According to rev-vdW-DF2, SiH3(NMe2) adsorbed on bare Rh(111) (coverage 1.01 per nm², reacted: split into SiC2H6N (on Rh) and 3 × H (on Rh), 3 Si-H bonds opened) (remark: the same calculation in r2SCAN+rVV10 missed its lab check) has a reactive chemisorption energy, gas-phase reference (negative = exothermic) of -4.06 eV.
At the vdW-DF2 level, ZrCl4 adsorbed on bare TiN(111), ending in Ti (coverage 1.08 per nm², reacted: split into ZrCl2 (on Ti) and 2 × Cl (on Ti), 2 Zr-Cl bonds opened) (remark: the same calculation in r2SCAN+rVV10 missed its lab check; other products may be lower) shows a reactive chemisorption energy, gas-phase reference (negative = exothermic) of -4.50 eV.
At the rev-vdW-DF2//r²SCAN+rVV10 level, BCl3 on clean Si(100)-p(2×2) with buckled dimers (coverage 0.85 per nm², reacted: split into BCl2 (on Si) and Cl (on Si), 1 B-Cl bond opened) (remark: the same calculation in r2SCAN+rVV10 missed its lab check; other products may be lower) shows a reactive chemisorption energy, gas-phase reference (negative = exothermic) of -2.17 eV.
According to rev-vdW-DF2//r²SCAN+rVV10, Hf(OEt)4 adsorbed on Si0.5Ge0.5(100)-(2×1), with one H on each dimer atom (coverage 0.41 per nm², reacted: its Hf on 1 Ge, 1 of its O on 1 Si, inserted into a surface bond, and in the surface 1 Ge-Si bond opened) (remark: not checked against measurements; one random arrangement of the alloy; counts from the monomer, though the vapour can be largely dimers; other products may be lower) has a reactive chemisorption energy, gas-phase reference (negative = exothermic) of -0.71 eV.
According to HSE06-D3//r²SCAN+rVV10, HI on hydroxylated anatase TiO2(001) with 4.7 terminal OH per nm² (coverage 0.78 per nm², reacted: split into I (on Ti) and H (on O), 1 I-H bond opened) (remark: not checked against measurements; the real surface's reconstruction is left out; other products may be lower) has a reactive chemisorption energy, gas-phase reference (negative = exothermic) of -0.93 eV.
According to rev-vdW-DF2//r²SCAN+rVV10, Si(nPr)Cl3 adsorbed on amorphous Al2O3 with 7.2 OH per nm² (coverage 0.90 per nm², reacted: split into SiC3H7Cl2 (on O) and Cl (unbound), 1 Si-Cl bond opened) (remark: not checked against measurements; one small patch, and a learned potential made the glass; the surface is metastable, as it has a lower form; other products may be lower) has a reactive chemisorption energy, gas-phase reference (negative = exothermic) of -1.31 eV.
At the r²SCAN+rVV10 level, SiF4 adsorbed on α-cristobalite SiO2(101) with 2.4 –OSi(CH3)3 and 2.4 –OH per nm² (coverage 0.61 per nm², reacted: split into SiCH3F3 (with CH3 from the surface, unbound) and F (on Si), 1 Si-F bond opened) (remark: not checked against measurements; one of several forms of this termination; other products may be lower) shows a reactive chemisorption energy, gas-phase reference (negative = exothermic) of -0.96 eV.
At the rev-vdW-DF2 level, Cr(CO)6 adsorbed at the bare (110) facet of NiAl (coverage 1.08 per nm², reacted: split into CrC5O5 (on Al and Ni) and CO (on Ni), 1 Cr-C and 1 C-O bonds opened and 1 Cr-O bond formed) (remark: the same calculation in r2SCAN+rVV10 missed its lab check; other products may be lower) shows a reactive chemisorption energy, gas-phase reference (negative = exothermic) of -1.48 eV.
At the vdW-DF2 level, H2Se adsorbed on the clean W(110) surface (coverage 0.88 per nm², reacted: split into Se (on W) and 2 × H (on W), 2 Se-H bonds opened) (remark: the same calculation in r2SCAN+rVV10 missed its lab check; other products may be lower) shows a reactive chemisorption energy, gas-phase reference (negative = exothermic) of -4.00 eV.
At the r²SCAN+rVV10 level, SiCl4 adsorbed on bare IrO2(110) (coverage 0.83 per nm², reacted: split into SiCl3 (on Ir and O) and Cl (on Ir), 1 Si-Cl bond opened) (remark: this method missed its lab check; the thin slab distorts; other products may be lower) shows a reactive chemisorption energy, gas-phase reference (negative = exothermic) of -4.02 eV.
At the HSE06-D3//r²SCAN+rVV10 level, hydroxylated monoclinic HfO2(-111) (2.3 terminal OH and 2.3 bridging OH per nm²) with adsorbed SiCl2 (coverage 0.76 per nm², reacted: split into SiCl (on Hf and O) and Cl (on Hf), 1 Si-Cl bond opened) (remark: not checked against measurements; other products may be lower) shows a reactive chemisorption energy, gas-phase reference (negative = exothermic) of -3.28 eV.
At the HSE06-D3//r²SCAN+rVV10 level, SiH4 on GaN(0001) where each top Ga atom carries either OH (three in four) or H2O (one in four) (coverage 0.95 per nm², reacted: split into SiOH4 (with OH from the surface, unbound) and H (on Ga), 1 Si-H bond opened) (remark: not checked against measurements; the slab has an unscreened polarization field; the surface is metastable, as it has a lower form; other products may be lower) shows a reactive chemisorption energy, gas-phase reference (negative = exothermic) of -0.84 eV.